DFT (r2SCAN) run on MoTi₅N₆ in C2/m, No. 12, Cu in dilute solid solution (remark: it replaces Ti) finished: enthalpy of dissolution per solute atom at saturation = 1.40 eV, ΔV on adding the solute = 0.2 Å³ per solute atom
DFT (r2SCAN) run on Ni₂GeSi in P2₁/m, No. 11, Ru in dilute solid solution (remark: it replaces Ni) finished: enthalpy of dissolution per solute atom at saturation = 0.14 eV, ΔV on adding the solute = 4.0 Å³ per solute atom
DFT (r2SCAN) run on BiTi8O7 in Cmmm, dilute Cu solute (remark: it replaces Bi) finished: enthalpy of dissolution per solute atom at saturation = -0.80 eV, ΔV on adding the solute = -11.0 Å³ per solute atom
DFT (r2SCAN) run on Pt₈Ti in I4/mmm, No. 139, Al in dilute solid solution (remark: it replaces Ti) finished: enthalpy of dissolution per solute atom at saturation = -0.04 eV, ΔV on adding the solute = -1.2 Å³ per solute atom